Crystal	System	Theory	Remark	Result
reaction Ni(CO)* → Ni* + CO* on Si-terminated NiSi2(111)	-	rev-vdW-DF2	this method missed its lab check; no saddle was found on the path	top of the proposed energy profile, referenced to the adsorbed reactant 1.35 eV
CH2OH* dissociation to CHOH* + H* at the (211) surface of iridium	-	r²SCAN+rVV10//rev-vdW-DF2	the same calculation in rev-vdW-DF2 missed its lab check; no saddle, as the path falls straight to the products	top of the proposed energy profile, referenced to the adsorbed reactant 0.17 eV
MoOCl2* dissociation to MoOCl* + Cl* at the (321) surface of molybdenum	-	RPBE//rev-vdW-DF2	no saddle, as the path falls straight to the products; the top lies below the separated reactants or products	top of the proposed energy profile, referenced to the adsorbed reactant -0.09 eV
the reaction SiHN(C(CH3)(NCH3))(CH3)* → SiN(C(CH3)(NCH3))(CH3)* + H* on Ru(10-11)	-	rev-vdW-DF2	this method missed its lab check; no saddle, as the path falls straight to the products	top of the proposed energy profile, referenced to the adsorbed reactant 0.39 eV
RhCl(CO)2* → Rh(CO)2* + Cl* on Rh(111) precovered with 6.0 Cl/nm²	lateral cell area: 1.01 nm²	rev-vdW-DF2	this method missed its lab check on clean surfaces' barriers; an adsorbed state may be short-lived; no saddle, and the path may rise further	top of the proposed energy profile, referenced to the adsorbed reactant 2.16 eV
SiF2CH3* → CH3* + SiF2* on Ni-terminated δ-Ni2Si(100) (b < a < c)	-	r²SCAN+rVV10//rev-vdW-DF2	the same calculation in rev-vdW-DF2 missed its lab check; no saddle was found on the path	top of the proposed energy profile, referenced to the adsorbed reactant 0.61 eV
Al(CH3)3* dissociation to Al(CH3)2* + CH3* on Al3Ti(110)-Al	-	rev-vdW-DF2	this method missed its lab check; no saddle, as the path falls straight to the products; further bonds break past the saddle; the top lies below the separated reactants or products	top of the proposed energy profile, referenced to the adsorbed reactant -0.04 eV; peak energy of the proposed reaction pathway with respect to the gaseous reactant -0.98 eV
reaction Al(CH3CH(CH2)CH3)2* → Al(CH3CH(CH2)CH3)* + CH3CH(CH2)CH3* on Al-terminated γ-TiAl(110)	-	rev-vdW-DF2	this method missed its lab check; no saddle, as the path falls straight to the products; the top lies below the separated reactants or products	top of the proposed energy profile, referenced to the adsorbed reactant -0.01 eV
dissociation of adsorbed SiHI2 into SiHI* and I* on Si-terminated NbSi2(10-12)	-	RPBE//rev-vdW-DF2	no saddle, as the path falls straight to the products	top of the proposed energy profile, referenced to the adsorbed reactant 0.00 eV
F atom transfer from adsorbed SiHF2 to the Si-terminated (112) surface of tetragonal WSi2, leaving SiHF*	-	rev-vdW-DF2	this method missed its lab check; the surface itself rearranges; no saddle, as the path falls straight to the products	top of the proposed energy profile, referenced to the adsorbed reactant 0.26 eV
reaction Ru(acac)2(CO)* → Ru(acac)(CO)* + acac* on Al-terminated RuAl(100)	acac: acetylacetonate	rev-vdW-DF2	this method missed its lab check; no saddle was found on the path	top of the proposed energy profile, referenced to the adsorbed reactant 0.35 eV
MoO2(NH)Cl2* rearrangement to MoO2(HCl)NCl* over Mo/N-terminated β-Mo2N(001)	-	optB88-vdW//rev-vdW-DF2	the same calculation in rev-vdW-DF2 missed its lab check; no saddle was found on the path; the top lies below the separated reactants or products	top of the proposed energy profile, referenced to the adsorbed reactant 1.25 eV